## gas-phase abstraction Sb(N(CH₃)₂)3 + O → Sb(CH₃NCH₂)(N(CH₃)₂)2 + OH
transition-state theory with Eckart tunneling on r²SCAN-D4//ωB97X-D3(BJ) results
remark: in ωB97M-V at 300 °C it's limited by collisions, so only an upper bound; overstated, as the saddle lies below the reactants; the pair may be trapped as a complex
base-10 logarithm of the limiting high-pressure rate constant k_∞ in cm³ molecule⁻¹ s⁻¹ at 100 °C: -9.2
base-10 logarithm of the limiting high-pressure rate constant k_∞ in cm³ molecule⁻¹ s⁻¹ at 200 °C: -9.2
base-10 logarithm of the limiting high-pressure rate constant k_∞ in cm³ molecule⁻¹ s⁻¹ at 300 °C: -9.2
base-10 logarithm of the limiting high-pressure rate constant k_∞ in cm³ molecule⁻¹ s⁻¹ at 400 °C: -9.1

## β-gallium oxide (C2/m), Si–Be complex (Si_Ga–Be_Ga), charge 0, at a 4-fold site of Ga, C1 symmetry, atom: the defect's Si, with 4 O as neighbours
DFT-r2SCAN results
largest wavenumber from the one-atom partial Hessian (rest of the lattice frozen): 657 cm^-1
Einstein wavenumber along the intermediate principal axis (all other atoms fixed): 630 cm^-1
single-atom vibrational frequency in the softest direction with all other atoms frozen: 586 cm^-1

## sapphire (alumina), Co atom occupying an Al lattice site (Co_Al), M_tot = 0 μ_B at q = 0, M_tot = 1 μ_B at q = -1, metastable state at q = -1
DD-r²SCAN results
remark: a lower electronic state was found; such values missed their lab check
E_em for electron capture at q = 0 (vertical, if radiative): 4.06 eV
vertical excitation energy from the defect level to the CBM, initial charge state -1: 7.45 eV
vertical PL energy, valence band hole captured by the defect at q = -1: 2.70 eV
optical ionization energy (vertical) for hole detrapping from charge 0: 6.09 eV

## a-GaZnO (Ga:Zn = 1:2), Zn atom (bonded to 4 O; 2.72 Å from the defect) at interstitial H (charge -1; as a hydroxyl; nearest metals Zn at 2.4 Å, Zn at 2.5 Å, Ga at 2.6 Å, Zn at 2.7 Å and Ga at 3.2 Å)
DFT-r2SCAN results
remark: such values missed their lab check; a learned potential made the glass; the structure isn't a minimum in HSE06; metals trap two of the electrons, and in HSE06 such forms are almost never as stable as charge +1; includes a lasting rearrangement of the glass
⁶⁷Zn NQCC (C_Q): 24.2 MHz
asymmetry parameter η of the electric field gradient tensor: 0.85

## amorphous In-Ga-Zn-O (In:Ga:Zn = 2:3:1), O atom (bonded to 1 In, 1 Ga and 2 Zn; 3.24 Å from the defect) at an O vacancy (charge 0; the missing O was bonded to 1 In, 2 Ga and 1 Zn; nearest metals In at 1.6 Å, Ga at 1.7 Å, Ga at 2.3 Å, Zn at 2.8 Å and Ga at 3.4 Å)
LAK on r²SCAN geometries results
remark: such values missed their lab check; a learned potential made the glass
oxygen-17 quadrupolar coupling C_Q: -0.97 MHz

## monoclinic zirconia (P2₁/c), Sc–Nb complex (Sc_Zr–Nb_Zr), charge +1, spin 1/2, about C1 symmetry, nucleus: Sc with 7 O at 2.12 to 2.31 Å, part of the defect, 2.2 Å from the atom with the most spin
r²SCAN on HSE06 geometries results
remark: a lower, rearranged state exists
atomic spin population (Voronoi partitioning): -0.009 electrons

## Cd adatom on free-standing 1L 1H-WS₂ with a WS6 nanopore (one W and all six S bonded to it absent), adsorbed state, relaxed
r²SCAN+rVV10 results
remark: this method missed its lab check
absolute out-of-plane displacement from the sheet mid-plane: 0.00 Å

## reactant complex of the gas-phase abstraction Ir(Me-amd)(CO)2 + H → Ir(CH3NC(CH2)NCH3)(CO)2 + H2, doublet; Me-amd: N,N'-dimethylacetamidinate
PW6B95-D3(BJ)//ωB97X-D3(BJ) results
remark: not checked against measurements
relative enthalpy ΔH at 298 K (isolated reactants taken as zero): -132.2 kJ mol⁻¹

## Ir (Fm-3m), S on Ir's site at the 1/2⟨110⟩ 60° dislocation, Burgers vector 1/2⟨110⟩, line along ⟨110⟩, glide plane (111), one defect per 8.1 Å of line
DFT-PBEsol results
separation between the most favourable binding site and the centre of the dislocation core: 3.8 Å

## Ti/Ru(0001) (single adatom, 1.5% biaxial compression)
DFT-PBEsol results
remark: the same calculation in r2SCAN+rVV10 missed its lab check on metal adatoms
adatom adsorption energy E_ads (gas-phase atom as zero, negative if bound): -6.661 eV

## NbN (P-6m2), K migration by the vacancy mechanism, on Nb's site, paired with a vacancy of Nb, rich limits set by the pure elements or spontaneous vacancies, ignoring other compounds
PBEsol on r²SCAN geometries results
remark: the same calculation in r2SCAN missed its lab check; a structure wasn't relaxed in its final electronic state; diffusion in real samples may be far faster
Q with thermal equilibrium vacancies (Nb-rich limit): 6.05 eV
Q with thermal equilibrium vacancies (N-rich limit): 3.39 eV

## gas-phase dissociative electron attachment e⁻ + MgCp(vinyl) → Mg(vinyl)⁻ + Cp
ωB97M-V//ωB97X-D3(BJ) results
remark: not checked against measurements
thermochemical onset at 0 K: 2.67 eV